First-principles data

Calculations on SrZnSi in P63/mmc with LDA+SOC yield an electronic density of states near the Fermi level (within about 0.2 eV) of 0.247 states/eV per atom.